Relaxed structures from a DFT study of these cases:
- H2O adsorbed on a full inhibitor layer of acetic acid (bound by AcOH + OH* → C2H3O2* + H2O; 5.7 per nm²) on wurtzite CoO(0001) with 5.7 bridging OH per nm² (a model of cobalt's native oxide)
- the reaction C2H3O2* + H2O → AcOH + OH* at a full inhibitor layer of acetic acid (bound by AcOH + OH* → C2H3O2* + H2O; 5.7 per nm²) on wurtzite CoO(0001) with 5.7 bridging OH per nm² (a model of cobalt's native oxide)

They can include metastable forms and reference structures, such as a clean host or a free molecule. Learned potentials proposed many of the starting structures, and made any amorphous part.

A slab (C16Co48H34O65), relaxed in r2SCAN+rVV10 with the first 40 atoms held:
163
Lattice="12.7368 0 0 -6.3684 11.0304 0 0 0 27.5" pbc="T T F"
H 1.754 0.906 6
H 8.122 0.905 6.001
H 0.161 3.662 6
H 6.529 3.664 6.001
H -1.429 6.42 6.001
H 4.937 6.42 6
H -3.023 9.176 6.001
H 3.343 9.177 6.001
O 1.616 0.841 6.953
O 7.983 0.842 6.953
O 4.662 0.851 7.036
O 11.029 0.853 7.035
O 0.023 3.599 6.952
O 3.07 3.609 7.035
O 6.391 3.6 6.953
O 9.437 3.61 7.036
O -1.568 6.356 6.953
O 1.477 6.366 7.035
O 4.799 6.357 6.953
O 7.845 6.368 7.035
O -3.161 9.113 6.953
O -0.115 9.124 7.035
O 3.206 9.114 6.953
O 6.253 9.125 7.036
Co -0.131 1.685 7.573
Co 6.237 1.686 7.574
Co -1.722 4.443 7.574
Co 4.645 4.444 7.574
Co -3.314 7.199 7.574
Co 3.053 7.201 7.574
Co -4.906 9.958 7.574
Co 1.461 9.959 7.574
Co 3.227 1.888 7.74
Co 9.595 1.89 7.74
Co 1.635 4.645 7.739
Co 8.002 4.647 7.74
Co 0.044 7.403 7.741
Co 6.411 7.405 7.739
Co -1.549 10.16 7.74
Co 4.818 10.162 7.739
O -0.065 1.842 9.537
O 6.34 1.806 9.532
O -1.677 4.607 9.528
O 4.718 4.597 9.54
O 3.129 7.343 9.54
O -3.247 7.351 9.536
O -4.757 10.134 9.519
O 1.601 10.101 9.515
O 3.171 1.831 9.686
O 9.539 1.83 9.692
O 1.553 4.575 9.688
O 7.901 4.581 9.676
O -0.022 7.318 9.674
O 6.304 7.337 9.679
O -1.627 10.083 9.682
O 4.777 10.137 9.681
Co 1.523 0.93 10.207
Co 7.92 0.888 10.222
Co 6.283 3.639 10.206
Co -0.103 3.679 10.201
Co -1.669 6.433 10.219
Co 0.016 9.19 10.234
Co 3.169 9.176 10.213
Co 6.4 9.214 10.236
Co 4.771 0.906 10.313
Co 3.162 3.679 10.33
Co 9.506 3.684 10.319
Co 1.575 6.425 10.341
Co 4.687 6.416 10.26
Co 7.921 6.436 10.303
Co -3.238 9.161 10.274
Co 11.132 0.939 10.385
O 1.506 0.943 12.148
O 6.292 3.541 12.147
O -0.142 3.703 12.144
O 7.962 0.79 12.165
O -1.598 6.449 12.16
O 4.712 6.395 12.223
O -3.188 9.095 12.234
O 0.063 9.207 12.168
O 3.303 9.16 12.151
O 6.466 9.233 12.171
O 4.737 0.865 12.273
O 3.128 3.654 12.297
O 9.422 3.676 12.274
O 1.547 6.413 12.308
O 7.873 6.412 12.254
O 11.076 0.926 12.368
Co 6.393 1.722 12.835
Co 4.772 4.539 12.843
Co -1.699 4.634 12.837
Co 6.29 7.397 12.813
Co -1.567 10.029 12.841
Co 1.698 10.008 12.849
Co -4.699 10.161 12.85
Co 3.121 1.789 12.88
Co 9.435 1.832 12.924
Co -0.036 1.897 12.869
Co 1.482 4.544 12.871
Co 7.793 4.557 12.895
Co -3.214 7.262 12.897
Co -0.038 7.393 12.881
Co 3.161 7.362 12.895
Co 4.867 10.074 12.882
O 5.107 4.715 14.743
O -2.055 4.852 14.742
O 6.228 7.761 14.728
O 3.039 1.378 14.781
O 6.732 1.654 14.752
O 8.971 1.876 14.834
O 0.107 2.279 14.77
O 1.182 4.26 14.765
O 7.357 4.697 14.801
O -3.163 6.814 14.801
O -0.309 7.718 14.793
O 2.943 7.74 14.796
O -1.447 9.665 14.753
O 1.965 9.771 14.771
O 5.269 9.795 14.803
O -4.45 10.453 14.762
C 2.497 0.386 15.346
C 0.581 3.308 15.34
C 6.214 4.799 15.341
C -2.681 5.776 15.338
C -0.911 8.685 15.343
C 5.872 8.808 15.333
C 7.828 1.712 15.369
C 2.494 8.777 15.359
H 11.295 0.196 16.027
H 10.366 1.37 16.153
O 10.888 0.764 16.701
C 2.511 0.352 16.847
C 0.451 3.392 16.832
C 6.176 5.025 16.825
C -2.855 5.603 16.82
C -1.039 8.666 16.841
C 6.183 8.86 16.801
C 7.791 1.577 16.863
H 7.247 8.659 16.925
C 2.613 8.868 16.852
H 9.433 4.627 17.005
H 8.354 0.687 17.144
H 0.253 4.423 17.12
H 5.171 5.296 17.141
H 6.888 5.805 17.089
H -2.083 8.452 17.08
H 3.335 9.657 17.085
H 1.501 0.567 17.202
H 3.203 1.09 17.244
H 6.765 1.51 17.216
H -0.321 2.713 17.187
H -3.478 6.39 17.239
H -0.803 9.65 17.244
H 5.922 9.815 17.248
H -3.59 10.384 17.189
H 8.301 2.425 17.324
H 1.412 3.111 17.269
H 6.479 4.108 17.334
H -1.875 5.61 17.3
H -0.406 7.901 17.283
H 2.933 7.92 17.275
H 5.634 8.06 17.301
H 1.659 9.173 17.28

A slab (C16Co48H34O65), relaxed in r2SCAN+rVV10 with the first 40 atoms held:
163
Lattice="12.7368 0 0 -6.3684 11.0304 0 0 0 27.5" pbc="T T F"
H 1.754 0.906 6
H 8.122 0.905 6.001
H 0.161 3.662 6
H 6.529 3.664 6.001
H -1.429 6.42 6.001
H 4.937 6.42 6
H -3.023 9.176 6.001
H 3.343 9.177 6.001
O 1.616 0.841 6.953
O 7.983 0.842 6.953
O 4.662 0.851 7.036
O 11.029 0.853 7.035
O 0.023 3.599 6.952
O 3.07 3.609 7.035
O 6.391 3.6 6.953
O 9.437 3.61 7.036
O -1.568 6.356 6.953
O 1.477 6.366 7.035
O 4.799 6.357 6.953
O 7.845 6.368 7.035
O -3.161 9.113 6.953
O -0.115 9.124 7.035
O 3.206 9.114 6.953
O 6.253 9.125 7.036
Co -0.131 1.685 7.573
Co 6.237 1.686 7.574
Co -1.722 4.443 7.574
Co 4.645 4.444 7.574
Co -3.314 7.199 7.574
Co 3.053 7.201 7.574
Co -4.906 9.958 7.574
Co 1.461 9.959 7.574
Co 3.227 1.888 7.74
Co 9.595 1.89 7.74
Co 1.635 4.645 7.739
Co 8.002 4.647 7.74
Co 0.044 7.403 7.741
Co 6.411 7.405 7.739
Co -1.549 10.16 7.74
Co 4.818 10.162 7.739
O -0.056 1.842 9.536
O 6.333 1.806 9.53
O -1.665 4.6 9.528
O 4.724 4.595 9.542
O -3.246 7.346 9.537
O 3.126 7.331 9.542
O -4.758 10.128 9.52
O 1.602 10.098 9.512
O 3.177 1.825 9.688
O 9.537 1.832 9.688
O 1.557 4.569 9.691
O 7.901 4.583 9.676
O -0.011 7.309 9.677
O 6.305 7.333 9.679
O -1.629 10.082 9.682
O 4.775 10.126 9.677
Co 1.529 0.923 10.207
Co 7.915 0.888 10.209
Co 6.289 3.635 10.212
Co -0.095 3.674 10.215
Co -1.665 6.427 10.212
Co 0.014 9.185 10.224
Co 3.168 9.165 10.206
Co 6.399 9.208 10.241
Co 4.775 0.902 10.326
Co 3.168 3.673 10.328
Co 9.509 3.689 10.315
Co 4.689 6.413 10.264
Co 7.92 6.436 10.311
Co -3.238 9.156 10.276
Co 11.134 0.934 10.359
Co 1.58 6.413 10.357
O 7.955 0.797 12.147
O 3.293 9.15 12.144
O 1.514 0.94 12.15
O 6.304 3.532 12.152
O -0.13 3.693 12.163
O -1.598 6.443 12.152
O 4.711 6.406 12.229
O -3.188 9.094 12.237
O 0.056 9.196 12.158
O 6.461 9.236 12.174
O 4.752 0.86 12.288
O 11.08 0.917 12.332
O 3.14 3.649 12.297
O 9.429 3.688 12.267
O 1.556 6.389 12.333
O 7.867 6.415 12.262
Co 4.786 4.544 12.827
Co -1.692 4.632 12.841
Co 6.289 7.404 12.836
Co 1.691 10.016 12.812
Co 6.404 1.722 12.873
Co 3.129 1.782 12.878
Co 9.447 1.832 12.885
Co -0.042 1.873 12.862
Co 1.496 4.519 12.892
Co 7.798 4.559 12.905
Co -3.212 7.259 12.893
Co -0.038 7.382 12.868
Co 3.161 7.367 12.908
Co -1.565 10.021 12.85
Co 4.854 10.077 12.879
Co -4.703 10.157 12.854
O 5.118 4.731 14.72
O 6.218 7.794 14.743
O 1.928 9.794 14.739
O 3.05 1.367 14.779
O 6.789 1.651 14.782
O 9.035 1.852 14.782
O 0.031 2.219 14.78
O 1.235 4.122 14.797
O 7.364 4.691 14.812
O -2.007 4.861 14.752
O -3.15 6.804 14.794
O -0.281 7.7 14.782
O 2.937 7.783 14.823
O -1.43 9.64 14.76
O 5.202 9.807 14.789
O -4.422 10.433 14.765
C 2.547 0.355 15.344
C 6.216 4.794 15.342
C -2.654 5.776 15.339
C -0.876 8.665 15.343
C 5.832 8.849 15.326
C 7.917 1.704 15.352
C 0.554 3.208 15.36
C 2.451 8.827 15.36
H 3.035 6.335 16.105
H 2.277 5.045 16.162
O 2.733 5.672 16.744
C 2.647 0.281 16.84
C 0.394 3.309 16.849
C 6.149 5.007 16.825
C -2.836 5.61 16.821
C -0.966 8.642 16.843
C 6.144 8.942 16.793
C 7.948 1.6 16.85
H 7.205 8.732 16.932
C 2.531 8.945 16.855
H 9.52 4.607 17.014
H 8.666 0.833 17.137
H 0.18 4.34 17.126
H 5.119 5.172 17.135
H 6.779 5.857 17.085
H -1.979 8.33 17.107
H 3.471 9.448 17.091
H -3.432 10.304 17.136
H 3.359 1.01 17.216
H 6.962 1.376 17.25
H -0.39 2.64 17.192
H -3.52 6.356 17.218
H -0.813 9.644 17.242
H 1.718 9.565 17.224
H 5.899 9.926 17.185
H 1.66 0.48 17.263
H 8.307 2.545 17.26
H 1.343 3.043 17.322
H 6.553 4.129 17.331
H -1.867 5.699 17.314
H -0.255 7.936 17.268
H 2.521 7.967 17.332
H 5.579 8.174 17.327

A slab (C16Co48H32O64), relaxed in r2SCAN+rVV10 with the first 40 atoms held:
160
Lattice="12.7368 0 0 -6.3684 11.0304 0 0 0 27.5" pbc="T T F"
H 1.754 0.906 6
H 8.122 0.905 6.001
H 0.161 3.662 6
H 6.529 3.664 6.001
H -1.429 6.42 6.001
H 4.937 6.42 6
H -3.023 9.176 6.001
H 3.343 9.177 6.001
O 1.616 0.841 6.953
O 7.983 0.842 6.953
O 4.662 0.851 7.036
O 11.029 0.853 7.035
O 0.023 3.599 6.952
O 3.07 3.609 7.035
O 6.391 3.6 6.953
O 9.437 3.61 7.036
O -1.568 6.356 6.953
O 1.477 6.366 7.035
O 4.799 6.357 6.953
O 7.845 6.368 7.035
O -3.161 9.113 6.953
O -0.115 9.124 7.035
O 3.206 9.114 6.953
O 6.253 9.125 7.036
Co -0.131 1.685 7.573
Co 6.237 1.686 7.574
Co -1.722 4.443 7.574
Co 4.645 4.444 7.574
Co -3.314 7.199 7.574
Co 3.053 7.201 7.574
Co -4.906 9.958 7.574
Co 1.461 9.959 7.574
Co 3.227 1.888 7.74
Co 9.595 1.89 7.74
Co 1.635 4.645 7.739
Co 8.002 4.647 7.74
Co 0.044 7.403 7.741
Co 6.411 7.405 7.739
Co -1.549 10.16 7.74
Co 4.818 10.162 7.739
O -0.057 1.841 9.535
O 6.339 1.805 9.531
O -1.67 4.604 9.528
O 4.723 4.594 9.541
O -3.25 7.348 9.538
O 3.129 7.336 9.54
O -4.761 10.13 9.522
O 1.599 10.097 9.514
O 3.174 1.826 9.688
O 9.539 1.827 9.69
O 1.554 4.571 9.687
O 7.899 4.583 9.676
O -0.023 7.317 9.673
O 6.304 7.337 9.679
O -1.63 10.083 9.684
O 4.777 10.13 9.68
Co 1.526 0.925 10.213
Co 7.918 0.885 10.217
Co 6.287 3.634 10.212
Co -0.098 3.674 10.208
Co -1.67 6.431 10.216
Co 0.013 9.188 10.235
Co 3.167 9.171 10.209
Co 6.398 9.21 10.248
Co 4.775 0.905 10.32
Co 3.164 3.676 10.325
Co 9.507 3.685 10.311
Co 1.573 6.421 10.339
Co 4.691 6.413 10.261
Co 7.917 6.437 10.309
Co -3.241 9.159 10.276
Co 11.138 0.935 10.371
O 3.293 9.154 12.146
O 7.96 0.786 12.157
O 1.512 0.944 12.155
O 6.301 3.529 12.153
O -0.137 3.69 12.152
O -1.603 6.447 12.157
O 4.716 6.395 12.226
O -3.193 9.097 12.239
O 0.056 9.201 12.169
O 6.461 9.232 12.183
O 4.754 0.869 12.283
O 11.097 0.922 12.347
O 3.131 3.658 12.293
O 9.423 3.68 12.264
O 1.538 6.407 12.305
O 7.864 6.413 12.262
Co 4.78 4.539 12.831
Co -1.696 4.63 12.828
Co 6.286 7.399 12.842
Co -1.569 10.03 12.84
Co 1.693 10.008 12.843
Co 6.41 1.72 12.873
Co 3.132 1.792 12.87
Co 9.454 1.827 12.886
Co -0.03 1.887 12.894
Co 1.485 4.54 12.87
Co 7.797 4.558 12.895
Co -3.217 7.261 12.894
Co -0.044 7.388 12.882
Co 3.158 7.356 12.882
Co 4.852 10.076 12.884
Co -4.705 10.161 12.858
O 5.12 4.633 14.736
O -2.04 4.848 14.737
O 3.058 1.388 14.774
O 6.801 1.619 14.785
O 9.05 1.79 14.788
O 0.09 2.295 14.799
O 1.165 4.279 14.77
O 7.371 4.647 14.813
O -3.176 6.794 14.795
O -0.334 7.706 14.797
O 2.889 7.696 14.784
O 6.208 7.774 14.753
O -1.466 9.657 14.754
O 1.912 9.729 14.769
O 5.179 9.781 14.796
O -4.449 10.472 14.772
C 2.518 0.399 15.344
C 0.537 3.347 15.346
C 6.223 4.665 15.347
C -2.685 5.758 15.33
C -0.94 8.672 15.344
C 2.405 8.715 15.349
C 5.816 8.829 15.332
C 7.932 1.625 15.352
C 2.57 0.359 16.846
C 7.956 1.457 16.846
C 0.333 3.482 16.829
C 6.137 4.709 16.846
C -2.863 5.58 16.812
C -1.091 8.643 16.84
C 6.138 8.932 16.797
C 2.446 8.742 16.851
H 7.212 8.79 16.919
H 9.574 4.551 17.008
H 8.807 0.841 17.13
H -0.585 2.98 17.128
H 0.319 4.533 17.11
H 5.439 5.494 17.136
H -2.128 8.383 17.06
H 3.394 9.196 17.149
H 1.562 0.526 17.23
H 7.022 1.027 17.201
H 3.242 1.123 17.229
H 5.723 3.76 17.191
H -3.599 6.279 17.204
H 2.403 7.73 17.247
H 1.642 9.355 17.249
H 5.838 9.897 17.197
H -3.479 10.401 17.173
H 8.087 2.441 17.303
H 1.176 3.005 17.336
H 7.11 4.877 17.299
H -1.903 5.744 17.306
H -0.434 7.904 17.291
H 5.634 8.126 17.334
H -0.902 9.634 17.252

A slab (C14Co48H30O63), relaxed in r2SCAN+rVV10 with the first 40 atoms held:
155
Lattice="12.7368 0 0 -6.3684 11.0304 0 0 0 27.5" pbc="T T F"
H 1.754 0.906 6
H 8.122 0.905 6.001
H 0.161 3.662 6
H 6.529 3.664 6.001
H -1.429 6.42 6.001
H 4.937 6.42 6
H -3.023 9.176 6.001
H 3.343 9.177 6.001
O 1.616 0.841 6.953
O 7.983 0.842 6.953
O 4.662 0.851 7.036
O 11.029 0.853 7.035
O 0.023 3.599 6.952
O 3.07 3.609 7.035
O 6.391 3.6 6.953
O 9.437 3.61 7.036
O -1.568 6.356 6.953
O 1.477 6.366 7.035
O 4.799 6.357 6.953
O 7.845 6.368 7.035
O -3.161 9.113 6.953
O -0.115 9.124 7.035
O 3.206 9.114 6.953
O 6.253 9.125 7.036
Co -0.131 1.685 7.573
Co 6.237 1.686 7.574
Co -1.722 4.443 7.574
Co 4.645 4.444 7.574
Co -3.314 7.199 7.574
Co 3.053 7.201 7.574
Co -4.906 9.958 7.574
Co 1.461 9.959 7.574
Co 3.227 1.888 7.74
Co 9.595 1.89 7.74
Co 1.635 4.645 7.739
Co 8.002 4.647 7.74
Co 0.044 7.403 7.741
Co 6.411 7.405 7.739
Co -1.549 10.16 7.74
Co 4.818 10.162 7.739
O 6.348 1.803 9.538
O -0.045 1.86 9.531
O -1.677 4.604 9.529
O 4.725 4.608 9.549
O -3.264 7.346 9.54
O 3.127 7.337 9.533
O -4.753 10.143 9.52
O 1.589 10.101 9.508
O 3.18 1.831 9.689
O 9.518 1.825 9.694
O 1.561 4.577 9.69
O 7.892 4.589 9.68
O -0.027 7.315 9.675
O 6.286 7.334 9.683
O -1.632 10.086 9.682
O 4.82 10.158 9.664
Co 3.191 9.192 10.133
Co 1.53 0.935 10.217
Co 6.281 3.636 10.219
Co -0.096 3.689 10.208
Co -1.679 6.432 10.212
Co 0.008 9.189 10.235
Co 6.414 9.207 10.245
Co 4.778 0.907 10.321
Co 7.913 0.871 10.256
Co 3.171 3.68 10.33
Co 9.498 3.684 10.31
Co 1.574 6.429 10.341
Co 4.675 6.423 10.297
Co 7.9 6.442 10.319
Co -3.243 9.16 10.271
Co 11.142 0.961 10.354
O 3.405 9.206 12.029
O 7.965 0.705 12.204
O 1.518 0.945 12.162
O 6.288 3.514 12.164
O -0.137 3.708 12.154
O -1.615 6.442 12.154
O -3.181 9.088 12.232
O 0.047 9.198 12.167
O 6.501 9.219 12.177
O 4.754 0.869 12.286
O 11.11 0.974 12.325
O 3.143 3.649 12.302
O 9.414 3.667 12.266
O 1.541 6.398 12.31
O 4.656 6.412 12.273
O 7.823 6.42 12.277
Co -1.707 4.625 12.831
Co 1.754 9.903 12.838
Co -1.568 10.03 12.833
Co 4.902 10.123 12.823
Co 6.423 1.696 12.868
Co 3.136 1.786 12.891
Co 9.441 1.81 12.88
Co -0.015 1.908 12.896
Co 1.497 4.533 12.864
Co 4.78 4.547 12.856
Co 7.787 4.554 12.885
Co -3.237 7.253 12.878
Co -0.052 7.377 12.874
Co 3.117 7.438 12.886
Co 6.249 7.414 12.872
Co -4.684 10.159 12.857
O 2.268 8.591 14.224
O -2.049 4.86 14.74
O 5.171 9.905 14.741
O 3.053 1.361 14.794
O 6.796 1.583 14.79
O 9.044 1.757 14.792
O 0.125 2.302 14.806
O 1.201 4.285 14.772
O 5.135 4.638 14.767
O 7.386 4.64 14.805
O -3.187 6.806 14.784
O -0.337 7.717 14.813
O 6 7.808 14.775
H 1.593 8.212 14.8
O -1.457 9.673 14.759
O -4.443 10.439 14.772
C -2.697 5.774 15.326
C 5.656 8.899 15.325
C 2.513 0.365 15.354
C 7.927 1.6 15.358
C 0.592 3.342 15.355
C 6.249 4.679 15.36
C -0.919 8.706 15.36
C 7.953 1.374 16.846
C 0.444 3.468 16.845
C -2.877 5.613 16.81
C 5.82 8.976 16.817
C 2.539 0.322 16.856
C 6.217 4.827 16.854
C -0.989 8.724 16.862
H 8.252 0.337 17.02
H 9.61 4.575 17.026
H 0.165 4.491 17.093
H 6.279 5.895 17.074
H 6.813 8.616 17.089
H 1.569 0.672 17.219
H 3.32 0.97 17.247
H -0.292 2.763 17.223
H 9.086 6.28 17.181
H -1.995 8.411 17.152
H -0.837 9.738 17.228
H 5.671 9.993 17.168
H -3.696 10.328 17.198
H 6.972 1.542 17.285
H 8.707 2.009 17.308
H 1.415 3.271 17.305
H 7.074 4.335 17.311
H 5.282 4.443 17.256
H -1.931 5.838 17.307
H -0.266 8.038 17.3
H 5.084 8.318 17.285
